DFT results

| crystal | symmetry | functional | result |
|---|---|---|---|
| Cs3AsCl6 | P21/c | r²SCAN+rVV10 | As–Cl nearest-neighbor distance 2.50 Å; Cs–Cl nearest-neighbor distance 3.28 Å |
| Mg4SnSb (magnesium tin antimonide) | P4/mmm | r2SCAN | Mg–Sn nearest-neighbor distance 2.91 Å; Mg–Sb nearest-neighbor distance 2.98 Å |
| Sc2RhSn | P4/mmm | r2SCAN | Sc–Rh nearest-neighbor distance 2.79 Å; Sc–Sn nearest-neighbor distance 3.16 Å |
| TlTaS2 (thallium tantalum sulfide) | P63/mmc | r²SCAN+rVV10 | Ta–S nearest-neighbor distance 2.48 Å; Tl–S nearest-neighbor distance 3.28 Å |
| BaHo4Si5O17 | P21/m | r2SCAN | Si–O nearest-neighbor distance 1.61 Å; Ho–O nearest-neighbor distance 2.19 Å; Ba–O nearest-neighbor distance 2.68 Å |
| Cs2TlLaO4 (cesium thallium lanthanum oxide) | I-4 | r²SCAN+rVV10 | Tl–O nearest-neighbor distance 2.16 Å; La–O nearest-neighbor distance 2.27 Å; Cs–O nearest-neighbor distance 3.00 Å |
| SrPt3As (strontium platinum arsenide) | I4mm | r2SCAN | Pt–As nearest-neighbor distance 2.37 Å; Sr–Pt nearest-neighbor distance 3.09 Å |
| ScHfCS | P-3m1 | r2SCAN | Hf–C nearest-neighbor distance 2.30 Å; Sc–C nearest-neighbor distance 2.31 Å; Hf–S nearest-neighbor distance 2.64 Å |
| LiSrIrH6 (lithium strontium iridium hydride) | F-43m | r2SCAN | Ir–H nearest-neighbor distance 1.67 Å; Li–H nearest-neighbor distance 2.59 Å; Sr–H nearest-neighbor distance 2.59 Å |
| C4H12Cl3N4O2Rh | P-1 | r²SCAN+rVV10 | N–H nearest-neighbor distance 1.03 Å; C–H nearest-neighbor distance 1.09 Å; C–N nearest-neighbor distance 1.28 Å; C–O nearest-neighbor distance 1.34 Å; Rh–N nearest-neighbor distance 2.01 Å; H–Cl nearest-neighbor distance 2.13 Å |
| AgCuO2 | P21/c | r2SCAN | Cu–O nearest-neighbor distance 1.85 Å; Ag–O nearest-neighbor distance 2.15 Å |
| BaRhRuO6 (barium rhodium ruthenium oxide) | P312 | r2SCAN | Ru–O nearest-neighbor distance 1.92 Å; Rh–O nearest-neighbor distance 1.96 Å; Ba–O nearest-neighbor distance 2.68 Å |